Computed values

RPBE run on diamond-cubic Ge (#227), P(Ge)-Sn(Ge) associate, trigonal C_3v center with net charge +1, cell parameters taken from experiment finished: average P–Ge bond length (3 bonds of the defect P, 64-site supercell, single k-point) = 2.402 angstrom